formula; symmetry; method; Debye temperature from elastic constants [K]; lab value
CuAu-ordered Ga0.5Al0.5As; P-4m2; PET-OMAD-S (machine-learned potential); 333.7; -
rocksalt niobium(IV) carbide; Fm-3m; GGA-PBEsol; 768.9; Debye temperature = 740 K (NaCl type, from elastic constants)